crystal & case & method & remark & result \\
\hline
gaseous NbI & name: niobium monoiodide & r²SCAN-D4//ωB97X-D3(BJ) & not checked against measurements; a ground state's spin is unsure & AEA 1.38 eV \\
layered hexagonal AlN constrained to remain unbuckled with B/(total cations) = 8.33% and the dopants filling entire cation rows along the c direction & Al$_{44}$B$_{4}$N$_{48}$ cell at its equilibrium lattice parameters & HSE06 on r²SCAN+rVV10 geometries & this method missed its lab check & calculated band gap (counting any defect levels) 4.10 eV \\
m-Hf$_{0.5}$Zr$_{0.5}$O$_{2}$ (space group P21/c) with substitutional La at 6.25% and Y at 6.25% of cation sites plus charge-compensating vacancies at 3.12% of O sites & σ = 0, single SQS configuration, Hf$_{14}$Zr$_{14}$La$_{2}$Y$_{2}$O$_{62}$ & r²SCAN+rVV10 & - & ECN of La 6.4; mean bond distance of La to its bonded neighbours 2.400 Å; ECN of Hf 6.5; mean bond distance of Hf to its bonded neighbours 2.124 Å; ECN of Zr 6.4; mean bond distance of Zr to its bonded neighbours 2.136 Å \\
gas-phase dissociative electron attachment e⁻ + Ti(NMe2) → Ti⁻ + NMe2 & - & r²SCAN-D4//ωB97X-D3(BJ) & not checked against measurements; a ground state's spin is unsure & thermodynamic energy threshold E$_{thr}$ at 0 K 2.64 eV \\